{"formula": "Ir4P3N5", "sg": "P1", "xc": "N12", "mixing energy relative to IrN2 and IrP2 in the P21/c structure [meV per atom]": 65.24}